Simulation summary

According to DFT-PBEsol, CsMgSbBr6 (P312) has a B_0 of 13 GPa.

According to DFT-PBEsol, Zn3Cd2In2S8 (F222, orthorhombic) (-2.4% isotropic strain within the (001) plane) has a cell volume per atom of 22.1 Å^3/atom.

According to DFT-PBEsol, Cu5InSb (P4/mmm, tetragonal) has a cell volume per atom of 15.2 Å^3/atom.

At the MACE-MPA-0 (machine-learned potential) level, Na2Ga2O2SSe (Pm, monoclinic) shows a lowest zone-center optical phonon frequency (negative if imaginary) of 72.70 cm^-1.